Simulation summary

Task: estimate the GGA-PBEsol result for monoclinic Co$_{4}$Cu$_{2}$Ni (space group C2/m).
Answer: heat of formation 0.08 eV atom⁻¹

Q: What does r²SCAN+D3(BJ) give for tetragonal Hf$_{5}$N$_{4}$ (space group I4/m) (remark: doubtful: it includes the strain energy of another functional's geometry)?
A: The heat of formation is -1.77 eV atom⁻¹.